Simulation summary

Within PBE+U linear response, Ac₂MnNiO₆ in #148 (transition: Curie) is found to have a linear-response Curie–Weiss temperature ΘCW of 474 K, a magnon band width W_mag (linear-response method) of 284 meV and a linear-response spin-wave stiffness constant of 237 meV Å².
Cr2ThSi2O8 in P422 was studied in r2SCAN+U, where its volume equals 11.1 Å³ per atom.
Within PBE0, C₂Na₂O₄ in #2 is found to have a calculated band-gap energy of 6.04 eV.
Within r2SCAN+rVV10, BeHF in C2/m is found to have a calculated band-gap energy of 6.42 eV.
Within DFT-PBE, CaIr₂Si₂ in #139 is found to have a volume of 16.9 Å³ per atom.
Cs₂LaO₆Re in #225 was studied in DFT-PBE, where its E_f equals -2.16 eV per atom.
Within DFT-r2SCAN, Yb2TiS4 in Cmmm is found to have a calculated band-gap energy of 0.00 eV.
KNbV2O8 in Pnma was studied in r2SCAN+rVV10, where its bulk elastic modulus equals 74 GPa.
GeMn₄Tm in #63 was studied in DFT-r2SCAN, where its E_f equals -0.32 eV per atom.
AgFe₃O₆ in #193 was studied in r2SCAN+U (remark: the magnetic order is undecided), where its largest atom-resolved magnetic moment equals 3.97 Bohr magnetons, its μ0M equals 0.62 T and its lowest energy among non-FM spin configurations, referenced to FM equals -40 meV per magnetic atom.
Within r2SCAN+rVV10, Cl₆Cs₂NaSm in #225 is found to have a volume of 31.0 Å³ per atom.
chalcopyrite CdP₂Si was studied in HSEsol, where its E_f equals -0.27 eV per atom. In experiments on CdP2Si (I-42d), the formation enthalpy is -108.8 kJ/mol, or -0.2819 eV/atom.